Task: estimate the PBEsol result for AgAlSSe [Cc].
Answer: volume 22.3 Å³/atom

Q: What does PBEsol0 give for In2Te5 [I4/m] (remark: doubtful: the k-points may have missed a band edge, or a crossing of bands)?
A: The calculated band gap is 1.88 eV.

Task: estimate the r2SCAN result for Zr2V [P-6m2] (same cell size and shape as Ti2V).
Answer: density of states within about 0.2 eV of the Fermi level 1.001 states/eV per atom and mean Fermi velocity 3.280 10⁵ m/s

Task: estimate the PBEsol+D3 result for Si2N2O [Cmc21].
Answer: calculated band gap 5.13 eV

Q: What does PBE give for Au3PdSn4 [P2/m] (-1% uniaxial strain along [100])?
A: The volume is 22.9 Å³/atom.

Task: estimate the PBEsol result for Pt4GeV [P-6m2] (-2.4% equibiaxial strain in (0001)).
Answer: density of states within about 0.2 eV of the Fermi level 0.942 states/eV per atom, spin polarisation near the Fermi level 36.63 %, largest spin moment on one atom 0.907 μB, energy relative to the unstrained cell 23.90 meV/atom and mean in-plane stress, positive in tension -10.73 GPa

Q: What does revPBE give for Na2LiNbO4 [P-6m2]?
A: The lowest optical phonon at the zone centre (negative if imaginary) is -93.31 cm⁻¹.

Task: estimate the r2SCANh result for SnAsF [F-43m] (remark: doubtful: the run may have ended in a false, metastable or unconverged electronic or spin state).
Answer: calculated band gap 0.25 eV

Task: estimate the LDA result for ordered W0.5Mo1.5N [Pmm2].
Answer: calculated band gap 0.00 eV

Q: What does PBEsol give for Co3Ni2Si10 [C2/m]?
A: The density of states within about 0.4 eV of the Fermi level is 0.221 states/eV per atom.

Task: estimate the PBE result for Cs2SiS4 [C2/m].
Answer: mean electron mass 2.80 m_e

Task: estimate the PBE+D3(BJ) result for In5GaSbBi5 [Pmm2] (uniaxially strained by +1% along [010]).
Answer: lattice constant a 4.859 Å, lattice constant b 4.925 Å, lattice constant c 14.32 Å, density 8.772 g/cm³, mean distance to the nearest neighbour 3.086 Å and shortest distance from Bi to its first shell of neighbours 3.059 Å

Q: What does LDA+SOC give for PbZnSTe [P4/mmm] (under 0.5 GPa)?
A: The calculated band gap is 0.00 eV.

Task: estimate the SevenNet-0+D3(BJ) (machine-learned potential) result for InGaSeTe [R3m] (-3% equibiaxial strain in (0001)).
Answer: energy relative to the unstrained cell 8.481 meV/atom and mean in-plane stress, positive in tension -1.567 GPa

Task: estimate the PBEsol result for HgZn3S4 [P3m1].
Answer: elastic constant C33 141.3 GPa and elastic constant C44 23.53 GPa

Task: estimate the PBE result for cubic Pt3Al.
Answer: elastic constant C44 112.8 GPa, Poisson's ratio (Hill average) 0.319, longitudinal speed of sound in a polycrystal 4.548 km/s, transverse speed of sound in a polycrystal 2.346 km/s and elastic Debye temperature 316.9 K

Q: What does MEAM (force field) give for Fe2CoNi2 [R-3m] (+1.5% equibiaxial strain in (0001))?
A: The energy relative to the unstrained cell is 5.149 meV/atom and the mean in-plane stress, positive in tension is 4.680 GPa.

Task: estimate the rVV10 result for 6H-ZnS.
Answer: calculated band gap 1.82 eV
Measurements on it find a band gap of 3.84 eV (6H).

Q: What does PBEsol give for Hf3VO8 [C2/m] (uniaxially strained by +3% along [010])?
A: The net moment is 0.08 μB/atom.

Task: estimate the HSE06@PBE result for B2NP [P-6m2] (under 6 GPa).
Answer: calculated band gap 0.62 eV

Task: estimate the MACE-MPA-0 (machine-learned potential) result for ordered Mo0.875W0.125 [Im-3m] (uniaxially strained by -2% along [001]).
Answer: volume 15.6 Å³/atom

Q: What does PBEsol give for Al2Zr2O7 [C2/m] (under 8 GPa)?
A: The hole mass (harmonic mean over directions) is 1.576 m_e.

Task: estimate the r2SCAN+D4 result for MgLa2O4 [I4/mmm] (sheared by +1.5% between the [110] and [001] axes).
Answer: mean electron mass 0.55 m_e

Task: estimate the PBE result for Sr2WTeO8 [I-4] (remark: doubtful).
Answer: hole mass (harmonic mean over directions) 3.375 m_e